crystal & symmetry & system & method & bulk modulus B [GPa] & expt. \\
\hline
SnGe3Si2N8 & Pm & - & MACE-MPA-0 (machine-learned potential) & 163 & - \\
nickel zirconium oxide (NiZrO$_3$) & R$\bar{3}$ & - & SevenNet-0 (machine-learned potential) & 136 & - \\
L12 In$_3$Y & - & - & GGA-PBEsol & 63 & - \\
GeSi5 & P3m1 & - & r2SCAN meta-GGA & 93 & - \\
Zn6SeTe5 & Cmmm & - & PET-MAD-S 1.6 (machine-learned potential) & 53 & - \\
ordered In$_{0.375}$Sc$_{0.625}$N & P3m1 & - & PET-OMAD-S+D3(BJ) (machine-learned potential) & 161 & - \\
ZrTiSi2 & Pmmm & - & MACE-MPA-0 (machine-learned potential) & 116 & - \\
rock-salt CdTe & Fm-3m & - & PET-OMAD-S (machine-learned potential) & 49 & bulk modulus 68.7 GPa (6-coordinate, high-pressure phase) \\
ordered Hg$_{0.25}$Zn$_{0.75}$S & P3m1 & - & GGA-PBE & 63 & - \\
magnesium stannide (Mg$_2$Sn) & Fm$\bar{3}$m & in the unit cell of Mg$_2$Ge & SevenNet-0 (machine-learned potential) & 79 & - \\
yttrium lutetium oxide (YLuO$_3$) & P3m1 & - & GGA-PBE & 146 & - \\
AlCuSSe & Cc & - & SevenNet-0 (machine-learned potential) & 68 & - \\
fcc zirconium & - & - & GGA-PBEsol & 97 & Zr (hcp, P63/mmc): bulk modulus 94.9 GPa \\
Cs2SnGeI6 & P4/mmm & - & PET-MAD-S 1.6 (machine-learned potential) & 17 & - \\
lanthanum titanium gold silicide (La$_2$Ti$_3$AuSi$_4$) & P$\bar{4}$m2 & - & SevenNet-0 (machine-learned potential) & 108 & - \\
yttrium indium nitride (YInN$_2$) & R$\bar{3}$m & - & GGA-PBEsol & 172 & - \\
fluorite TiO2 & Fm-3m & - & LAK & 289 & TiO2 (tetragonal): bulk modulus 215 GPa (single crystal, adiabatic, ultrasonic) \\
beryllium selenide (BeSe) & P6$_3$/mmc & - & GFN1-xTB (tight binding) & 100 & BeSe (F-43m): bulk modulus 92.2 GPa \\
Al$_3$As$_2$Sb & P3m1 & - & GGA-PBEsol & 64 & - \\
lithium lutetium aluminum telluride (LiLu$_4$AlTe$_8$) & F$\bar{4}$3m & - & MACE-MPA-0 (machine-learned potential) & 32 & - \\
NaIn$_3$ intermetallic & Pm$\bar{3}$m & - & GGA-PBEsol & 35 & - \\
ordered Hf$_{0.25}$Zr$_{0.75}$O$_2$ & Immm & - & MACE-MPA-0 (machine-learned potential) & 199 & - \\
ordered Si$_{0.5}$Ge$_{0.5}$ & P3m1 & - & GGA-PBEsol & 82 & - \\
rhombohedral graphite (carbon) & - & relaxed from C2/m & rev-vdW-DF2 & 159 & C (diamond, Fd-3m): bulk modulus 420 GPa (single crystal) \\